1. α-cristobalite SiO2(101) with 4.9 single silanols per nm², C atom (in C7H13HfN2; bonded to 3 H and N; one of 2 alike) of the adsorbed product of the step O-Hf(C5H5)(NMe2)2* + NH3 → O-Hf(C5H5)(NH2)(NMe2)* + HNMe2 (earlier: HfCp(NMe2)3 binds at O-H and loses NMe2 as HNMe2), coverage 0.61 per nm²: HSE06 ΔSCF on r2SCAN+rVV10 geometries (remark: its lab check passed, but had no case like this; the product may have lower forms) binding energy E_b of the carbon 1s level with respect to the vacuum level of the surface without adsorbates (calibrated to one measured line) 291.22 eV
2. pristine RuAl(110), C atom (in CH3; bonded to 3 H, and to 2 Ru of the surface) of reacted SiMe3F (split into C2H6FSi (on Ru) and CH3 (on Ru)), θ = 1.00 nm⁻²: PBEsol ΔSCF on r2SCAN+rVV10 geometries (remark: its lab check passed, but had no case like this; other products may be lower) C 1s binding energy (referenced to the Fermi level, calibrated to one measured line) 284.00 eV
3. adsorbate-free Ru(0001), C atom (bonded to H and 2 O) of intact adsorbed HCOOH, θ = 0.99 nm⁻²: RPBE ΔSCF on r2SCAN+rVV10 geometries (remark: at best metastable, as a reacted form is lower) C 1s binding energy (referenced to the Fermi level, calibrated to one measured line) 287.21 eV
4. amorphous InGaZnO4 with 6.9 OH per nm², C atom (in C6H17N2OZr; bonded to 3 H and N; one of 2 alike) of the adsorbed product of the step O-Zr(NEtMe)3* + H2O → O-Zr(NEtMe)2(OH)* + HNEtMe (earlier: Zr(NEtMe)4 binds at O-H and loses NEtMe as HNEtMe), coverage 0.86 per nm²: r2SCAN ΔSCF on r2SCAN+rVV10 geometries (remark: its lab check passed, but had no case like this; one small patch, and a learned potential made the glass; the surface is metastable, as it has a lower form; the product may have lower forms) binding energy E_b of the carbon 1s level with respect to the vacuum level of the surface without adsorbates (calibrated to one measured line) 290.48 eV
5. F/a-Al2O3 at 7.2 F atoms nm⁻², C atom (bonded to 3 H and Ga; one of 2 alike) of intact adsorbed GaMe3, θ = 0.90 nm⁻²: PBEsol ΔSCF on r2SCAN+rVV10 geometries (remark: its lab check passed, but had no case like this; one small patch, and a learned potential made the glass; the surface is metastable, as it has a lower form; at best metastable, as a reacted form is lower; a bond of the surface opens) binding energy E_b of the carbon 1s level with respect to the vacuum level of the surface without adsorbates (calibrated to one measured line) 289.98 eV
6. fluorinated monoclinic HfO2(-111), with 18.3 F per nm², C atom (bonded to 3 F and C; one of 2 alike) of intact adsorbed hexafluoroacetylacetone (enol), coverage 0.76 per nm²: HSE06 ΔSCF on r2SCAN+rVV10 geometries (remark: its lab check passed, but had no case like this; the surface is metastable, as it has a lower form; a bond of the surface opens) binding energy E_b of the carbon 1s level with respect to the vacuum level of the surface without adsorbates (calibrated to one measured line) 298.98 eV
7. (2×2) phase of fcc-site O on Ir(111) at 1/4 ML coverage, C atom (in C2H5; bonded to 2 H and C, and to Ir of the surface) of reacted GaEt3 (split into C2H5Ga (on Ir and O), C2H5 (on O) and C2H5 (on Ir)), θ = 0.98 nm⁻²: RPBE ΔSCF on r2SCAN+rVV10 geometries (remark: its lab check passed, but had no case like this; other products may be lower) C 1s binding energy (referenced to the Fermi level, calibrated to one measured line) 282.80 eV
8. clean Si(100)-p(2×2) with buckled dimers, C atom (in CH3; bonded to 3 H, and to Si of the surface) of reacted AlHMe2 (split into CH4Al (on Si) and CH3 (on Si)), θ = 0.85 nm⁻²: HSE06 ΔSCF on r2SCAN+rVV10 geometries (remark: its lab check passed, but had no case like this; other products may be lower) binding energy E_b of the carbon 1s level with respect to the vacuum level of the surface without adsorbates (calibrated to one measured line) 288.87 eV
9. bare (0001) face of beta-Si3N4, C atom (bonded to 3 H and C; C-C 1.52 Å) of intact adsorbed acetylacetone (enol), θ = 0.67 nm⁻²: PBEsol ΔSCF on r2SCAN+rVV10 geometries (remark: its lab check passed, but had no case like this; the surface is metastable, as it has a lower form; at best metastable, as a reacted form is lower) binding energy E_b of the carbon 1s level with respect to the vacuum level of the surface without adsorbates (calibrated to one measured line) 290.72 eV
10. bare Mo(110), C atom (in C4H9S; bonded to 2 H, C and S) of reacted BuSH (split into C4H9S (on Mo) and H (on Mo)), coverage 0.89 per nm²: r2SCAN ΔSCF on r2SCAN+rVV10 geometries (remark: its lab check passed, but had no case like this; other products may be lower) C 1s binding energy (referenced to the Fermi level, calibrated to one measured line) 284.82 eV
11. pristine NiSi(010) in the Pnma setting with b as the smallest lattice parameter, C atom (in CH3Zn; bonded to 3 H and Zn, and to Ni of the surface) of reacted ZnMe2 (split into CH3Zn (on Ni and Si) and CH3 (on Si)), θ = 0.89 nm⁻²: RPBE ΔSCF on r2SCAN+rVV10 geometries (remark: its lab check passed, but had no case like this; the thin slab distorts; the surface is metastable, as it has a lower form; other products may be lower) C 1s binding energy (referenced to the Fermi level, calibrated to one measured line) 283.36 eV